1. HfSn₃S₆Se₂ [R3̄m]: r2SCAN meta-GGA calculated band gap 0.82 eV
2. CoCu₂ [C2/m]: DFT (PBEsol) ρ_calc 9.299 g/cm³, average nearest-neighbour interatomic distance 2.426 Å, lattice parameter along the a axis 8.035 Å, unit-cell edge length b 3.503 Å, c lattice constant 5.024 Å, β angle of the conventional unit cell 110.0 degrees
3. CsRbH₂Se₂ [P1]: DFT (PBEsol) ρ_calc 3.439 g/cm³, average nearest-neighbour interatomic distance 2.053 Å, avg. distance from Cs to its 10 NNs 3.502 Å, avg. distance from Rb to its 10 NNs 3.517 Å
4. LuScO₂S [P4mm]: r2SCAN meta-GGA (remark: doubtful: two programs disagree under PBEsol) c-axis lattice thermal conductivity at 300 K 7.242 W/mK